Calculations on Co4Ag3Pd (R-3m) with MACE-MPA-0 (machine-learned potential) yield a bulk modulus B0 of 145 GPa. Calculations on the NbVO4 (100) surface (Imm2) (3.9 Å film) with GGA-PBEsol yield a VBM depth below vacuum of 4.01 eV. With rev-vdW-DF2, we obtain for a 2D form of HfSeTe (P3m1) (2 layers) an electronic density of states near the Fermi level (within about 0.2 eV) of 0.185 states/eV per atom. With PBE+D3, we obtain for the (100) surface of orthorhombic Cu2GeSe3 (Imm2) (8.0 Å film) (remark: doubtful) an electronic density of states near the Fermi level (within about 0.2 eV) of 0.177 states/eV per atom.